Relaxed structures from a DFT study of the gas-phase ligand exchange TiF4 + Ga(CH3)3 → Ti(CH3)F3 + Ga(CH3)2F

They can include metastable forms and fragments. Learned potentials proposed many of the starting structures.

The products' complex (3 C, 4 F, 1 Ga, 9 H and 1 Ti atoms, singlet), relaxed in ωB97X-D3(BJ):
18
pbc="F F F"
Ti -0.916 -0.561 1.569
F -2.087 -1.866 1.584
F -1.011 -0.45 -0.433
F 0.945 -0.477 0.999
F -0.369 -0.572 3.246
Ga 0.853 -0.292 -0.981
C 1.374 -2.024 -1.692
H 2.468 -2.146 -1.677
H 0.926 -2.83 -1.092
H 1.034 -2.14 -2.733
C -1.89 1.22 1.677
H -1.121 2.003 1.56
H -2.371 1.32 2.661
H -2.627 1.289 0.863
C 1.155 1.597 -1.334
H 0.639 2.212 -0.581
H 2.228 1.841 -1.306
H 0.769 1.876 -2.327

An intermediate (3 C, 4 F, 1 Ga, 9 H and 1 Ti atoms, singlet), relaxed in ωB97X-D3(BJ):
18
pbc="F F F"
Ti 1.678 1.376 -0.174
F 2.839 1.557 1.151
F 0.186 0.986 -1.409
F 2.742 0.519 -1.27
F 1.388 3.08 -0.443
Ga -0.684 -0.405 -0.392
C -2.519 0.212 -0.148
H -2.531 1.262 0.183
H -3.054 -0.394 0.6
H -3.076 0.148 -1.095
C 0.17 -2.089 -0.885
H -0.305 -2.526 -1.777
H 1.236 -1.931 -1.108
H 0.094 -2.823 -0.068
C 0.495 0.302 1.381
H -0.419 -0.228 1.711
H 1.328 -0.289 1.789
H 0.431 1.246 1.954
